SrSc6Hf7N14 (space group R-3), (3-1-24) surface
functional: r²SCAN
work function φ: 1.7 eV

Zr₂Ge₃Te (space group No. 63)
functional: r²SCAN
net magnetization: 0.0 μ_B/atom